Simulation summary

formula; symmetry; case; method; vibrational energy ħω of Cl in the fixed host (lowest of three modes) [meV]; vibrational energy ħω of Cl in the fixed host (middle of three modes) [meV]; vibrational energy ħω of Cl in the fixed host (highest of three modes) [meV]
HfB2; P6/mmm; interstitial Cl, another low site, Cl next to 1 B and 3 Hf, 1.28 Å from the nearest ideal B site; r2SCAN meta-GGA; 61; 69; 69
WN; Pm-3m; Cl migration by the interstitial mechanism, at rest Cl takes a site of N and pushes that atom out, at the highest saddle for diffusion in three dimensions, Cl next to 3 N and 2 W; r2SCAN meta-GGA; 33; 36; 44